[HSE06+D3] C16H8N2 in P-1, pressurized to 4 GPa: longest N–neighbour distance in the first coordination sphere = 1.155 angstrom, relative change in volume ΔV/V0 = -17.49 %
[HSE06] BeCdHgSe3 in P3m1, +1% biaxial strain in the (0001) plane, other dimensions held: average nearest-neighbor distance = 2.456 angstrom, minimum distance from Se to its nearest neighbors = 2.189 angstrom, longest Se–neighbour distance in the first coordination sphere = 2.649 angstrom